Hf₂FePd (space group P4/mmm, No. 123) by r²SCAN → maximum spin moment within an atomic sphere 1.75 μ_B